compound  space group  system  theory  result
Zr4Be2Al2C7  P-3m1  rich: C  r2SCAN meta-GGA  surface energy of the lowest termination of the easiest face at the C-rich limit 0.48 J/m²
HfTa2B2C2  P-6m2  rich: C  r2SCAN meta-GGA  surface energy of the lowest termination of the easiest face at the C-rich limit 3.01 J/m²; work function of the lowest termination of the easiest face at the C-rich limit 6.32 eV
Zr2Nb2C3As  P63/mmc  rich: C  r2SCAN meta-GGA  surface energy of the lowest termination of the easiest face at the C-rich limit 1.24 J/m²; work function of the lowest termination of the easiest face at the C-rich limit 5.60 eV
Zr₂Ti₂C₃As  P6₃/mmc, No. 194  rich: C  r2SCAN meta-GGA  surface energy of the lowest termination of the easiest face at the C-rich limit 1.92 J/m²; work function of the lowest termination of the easiest face at the C-rich limit 4.13 eV